Simulation summary

Task: estimate the r²SCAN ΔSCF on r²SCAN+rVV10 geometries result for a C atom (in C9H24HfN3; bonded to 3 H and C; 3.2 Å above the adsorbate-free surface's top heavy atom; one of 2 alike) of the adsorbed product of the step Hf(NEtMe)4 → Hf(NEtMe)3* + NEtMe* on bare α-Al2O3(0001) (coverage 0.73 per nm²) (remark: its lab check passed, but had no case like this; the product may have lower forms).
Answer: EB(C 1s) (adsorbate-free surface E_vac = 0, calibrated to one experimental line) 289.72 eV

Task: estimate the transition-state theory on rev-vdW-DF2//r²SCAN+rVV10 result for HfCl4 adsorbed on a full inhibitor layer of butylamine (bound by BuNH2 → C4H10N* + ½ H2; 6.1 per nm²) on clean copper (111) surface (in-plane cell area 1.48 nm², pressure of the gas 10 Pa) (remark: not checked against measurements; with estimated vibrations).
Answer: log10(θ) at adsorption-desorption equilibrium for the intact molecule, 250 °C, reactions ignored -10.9

Q: What does r2SCAN meta-GGA give for oxygen-vacancy–nitrogen complex near the interface of an amorphous HfO₂ film on amorphous In₃GaZn₂O₈ (within non-crystalline In₃GaZn₂O₈, 6.4 Å from interface no. 1) (remark: one site in one model; a metastable level in HSE06; the glass itself may hold the carrier; the same calculation in HSE06 missed its lab check)?
A: The thermodynamic transition level ε(0/-1) relative to the valence band maximum of amorphous In₃GaZn₂O₈ is 0.92 eV.

Task: estimate the r2SCAN meta-GGA result for a Mo_Ti center in Ti₂AlN (P6₃/mmc) (remark: not checked against measurements).
Answer: solution energy of Mo relative to bulk Mo and bulk Ti 1.65 eV

Task: estimate the r²SCAN + defect scattering theory result for a Cu_Sc center in Al₃Sc (Pm3̄m) (remark: not checked against measurements).
Answer: residual resistivity increase per at.% of defects, dilute limit 17.7 μΩ cm per at.%

Task: estimate the optB88-vdW//r²SCAN+rVV10 result for HfCl4 adsorbed on a full inhibitor layer of 1-hexyne (bound by BuCCH → C6H9* + ½ H2; 6.3 per nm²) on clean ruthenium (0001) surface (1.57 nm² supercell) (remark: not checked against measurements).
Answer: non-dissociative adsorption energy (negative if bound) -0.46 eV

Q: What does PBEsol ΔSCF on r²SCAN+rVV10 geometries give for an Al atom (bonded to 3 C, and to O of the surface) of intact adsorbed AlMe3 on amorphous InGaZnO4 with 6.9 OH per nm² (coverage 0.86 per nm²) (remark: not checked against measurements; one small patch, and a learned potential made the glass; the surface is metastable, as it has a lower form; at best metastable, as a reacted form is lower)?
A: The Al 2p3/2 core-level shift vs. Al bonded to 3 C in gas-phase Al(CH3)3 is -2.42 eV.

Q: What does LAK with a full core hole on r²SCAN geometries give for an O atom (neighbours Ga at 1.83 Å (which has 4 O), Ga at 1.92 Å (5 O), Ga at 1.93 Å (4 O)) in amorphous Ga₂O₃ (defect-free, melt-quenched sample 2, broadened by 1 eV, energy scale aligned to the experimental peak of ZnO) (remark: such values missed their lab check; a learned potential made the glass)?
A: The rising-edge energy at 0.25 Mb in the O K-edge absorption spectrum is 532.80 eV, the centre of gravity of the oxygen K-edge X-ray absorption spectrum over 528–548 eV is 539.09 eV, the O K-edge XANES peak energy (peak 1 of 4) is 534.2 eV, the energy of the 2nd of 4 peaks in the O K-edge XANES is 536.8 eV, the position of the 3rd of 4 oxygen K-edge X-ray absorption peaks is 538.7 eV and the O K-edge XANES peak energy (peak 4 of 4) is 546.3 eV.

Q: What does HSE06 hybrid DFT give for B on C's site next to interstitial H in 3C-SiC (F-43m) (in its lowest form at each charge) (remark: a charge isn't stable at this strain; not checked against measurements)?
A: The Ev-referenced +1/0 charge-state transition energy at -2% biaxial strain in the (001) plane, most favourable orientation is -0.006 eV, the Ev-referenced +1/0 charge-state transition energy at +2% biaxial strain in the (001) plane, most favourable orientation is -0.192 eV, the defect level E(+1/0) − Ev in the most stable orientation, uniaxially stressed along [110] to -1% strain is -0.012 eV and the defect level E(+1/0) − Ev in the most stable orientation, uniaxially stressed along [110] to +1% strain is -0.006 eV.

Q: What does r2SCAN meta-GGA give for a C dangling bond with three Si neighbors and an added H atom near the polar 4H-SiC/SiO₂ interface (in the 4H-SiC, 0.9 Å away from interface 2 with SiO₂, C face (0001̄)) (remark: one site in one model; shallow levels aren't counted; a lower structure may be missing)?
A: The equilibrium defect charge for any Fermi-level position in the band gap of 4H-SiC is 0.00 e.

Task: estimate the binary-encounter-Bethe (BEB) theory on Hartree-Fock orbitals with an ωB97M-V threshold result for gaseous CuHF (name: fluorohydridocopper) (remark: not checked against measurements; Hartree-Fock's electronic state may differ from DFT's).
Answer: σ_max (total electron-impact ionization) 4.17 Å² and electron energy at the peak of the ionisation cross section 108 eV

Q: What does r²SCAN+rVV10 give for wurtzite-structure AlN with 37.5% of its cation sites occupied by Sc (zero external stress, single Al₃₀Sc₁₈N₄₈ SQS cell, concerted ferroelectric switching via layered hexagonal geometry) (remark: this method missed its lab check; probably an upper bound; real films switch at far lower fields)?
A: The intrinsic coercive field from the maximum slope of the switching path, forward is 9.9 MV/cm and the intrinsic coercive field from the maximum slope of the switching path, backward is 10.0 MV/cm.

Task: estimate the r²SCAN + Boltzmann transport result for D022 Al₃V (D0_22 structure) (remark: this method missed its lab check).
Answer: EMFP at 295 K, ∥ a (ρλ product / phonon-limited resistivity) 29.9 nm, c-axis electron mean free path at 295 K, ρλ/ρph 24.1 nm, current-weighted average electronic mean free path in the a direction at 295 K 49.2 nm and λe along c (current-weighted, T = 295 K) 46.3 nm

Q: What does r2SCAN meta-GGA give for a B_Ga center in GaAs (charge 0, atom: As with 1 B at 2.17 Å and 3 Ga at 2.49 Å, 2.2 Å from the defect)?
A: The ground-state q_Bader(As) is -0.54 e and the change in As Bader charge relative to the perfect crystal is 0.13 e.

Q: What does PBEsol ΔSCF on HSE06 geometries give for the mean line of the regular Si atoms inside the amorphous SiO2 in a stack of amorphous ZrO2 on amorphous SiO2 (remark: one small model of the interface)?
A: The binding energy (BE) of silicon 2p electrons referred to the top of the valence band of amorphous ZrO₂, calibrated using one measured line is 100.92 eV.

Q: What does DFT (PBEsol) give for polar orthorhombic ZrO₂ (space group Pca2_1) with compensating V_O on 3.12% of O sites and La on 12.5% of cation sites, the dopants filling adjacent cation planes normal to the b axis in turn (stress: 0, cell: Zr₂₈La₄O₆₂, polarization reversal path: lowest found without constraints, formula units switched: 32) (remark: not checked against measurements)?
A: The switching barrier Eb is 32.5 meV per formula unit.